Computed values

Q: What does r2SCAN+rVV10 give for the reaction OctPO3H2 → C8H18O3P* + H* (by O-H scission; OctPO3H2 = octylphosphonic acid) on pristine Mo(110) (lateral cell area: 1.54 nm²) (remark: crowded by its periodic images)?
A: The Bader charge of the reacting Mo atom at the transition state is 0.16 e and the Bader charge of the reacting H atom at the transition state is 0.20 e.